Calculations on SrGe2O5 in Pbam with r2SCAN yield a net magnetic moment μ of 0.00 Bohr magnetons per atom. Calculations on cubic K3SrNb4O12 in No. 229 with r2SCAN yield a net magnetic moment μ of 0.00 Bohr magnetons per atom. With r²SCAN+rVV10, we obtain for orthorhombic RbVO3 in No. 57 a net magnetic moment μ of 0.00 Bohr magnetons per atom. Calculations on trigonal Er6C3Te2 in No. 164 with r2SCAN (remark: 4f moments left out; the magnetic order is undecided) yield a net magnetic moment μ of 0.00 Bohr magnetons per atom. With r2SCAN, we obtain for monoclinic ZnInGeAs3 in No. 8 a net magnetic moment μ of 0.00 Bohr magnetons per atom. Calculations on monoclinic CuAuTeSe3 in No. 11 with HSE06 yield a net magnetic moment μ of 0.00 Bohr magnetons per atom. Calculations on hexagonal HfZn3 in No. 194 with r²SCAN+rVV10 yield a net magnetic moment μ of 0.00 Bohr magnetons per atom. With r2SCAN, we obtain for triclinic Co3Ge2Si in No. 1 a net magnetic moment μ of 0.00 Bohr magnetons per atom. With r2SCAN, we obtain for hexagonal Mg3PtAl3Ge2 in No. 189 a net magnetic moment μ of 0.00 Bohr magnetons per atom. With HSE06, we obtain for monoclinic HfSi2O6 in No. 15 a net magnetic moment μ of 0.00 Bohr magnetons per atom. Calculations on triclinic BiNiO3 with r²SCAN+U yield a net magnetic moment μ of 0.00 Bohr magnetons per atom. With r2SCAN, we obtain for BiSc3(BO3)4 in R3 a net magnetic moment μ of 0.00 Bohr magnetons per atom.